First-principles data

formula & space group & functional & largest atomic magnetic moment [μ_B] & μ0M [T] & FM stabilisation energy against the most favourable competing order [meV per magnetic atom] \\
\hline
Mn2WO6 & P312 & r²SCAN+U & 4.26 & 0.24 & -8 \\